At the r²SCAN level, the (10-10) face of trigonal Li2HfNb6O11 (No. 164) shows a valence band maximum below the vacuum level of 4.19 eV.

At the r²SCAN level, BeInAl2AsSe4 (P1) shows a total magnetic moment per atom of 0.00 μB/atom.

According to r²SCAN, cubic Na7O(O2)(PO4) (No. 198) has a volume of 13.3 Å^3/atom.

According to r²SCAN, cubic ZrNiBi (No. 216) has a bulk modulus K of 115 GPa.

According to r²SCAN, trigonal Nb4Mo10P7S14 (No. 150) has a volumetric mass density of 5.22 g/cc, an energy above the convex hull of competing phases of 28 meV per atom, an atomization energy per atom of 5.14 eV/atom and a DOS at EF of 0.23 per eV per atom.

According to derived from HSE06, and from the study of doping limits (r2SCAN, against HSE06's band edges), tetragonal Zn4PS2I (No. 82) has an energy span from the hole-doping limit to the electron-doping limit of 0.56 eV.

At the r²SCAN level, triclinic TlBiMoO5 (No. 2) shows a volumetric mass density of 6.59 g/cc, an energy above the convex hull of competing phases of 38 meV per atom and an atomization energy per atom of 4.70 eV/atom.

According to PBEsol, orthorhombic TaNb11Si11B (No. 38) has a volumetric mass density of 7.12 g/cc, an energy above the convex hull of competing phases of 93 meV per atom and a DOS at EF of 0.51 per eV per atom.

According to r²SCAN, Sc4In2N3 (R-3m) has a bulk modulus K of 124 GPa.

According to r²SCAN, orthorhombic NiTlBi2 (No. 62) has a modulus of elasticity in shear of 9 GPa and a Young's modulus E of 25 GPa.

At the r²SCAN level, rhombohedral UHfC2 (No. 166) shows a total magnetic moment per atom of 0.00 μB/atom.

According to r²SCAN, the (110) face of cubic BaSrAlNbO6 (No. 216) has a surface energy per unit area of 1.28 J m-2.